DFT results

crystal  space group  theory  V/N [Å³/atom]
Hg3MgSeTe3  Amm2, no. 38  PET-OMat-S (machine-learned potential)  34.7
Al6Ag  C2/m, no. 12  MACE-MPA-0 (machine-learned potential)  16.6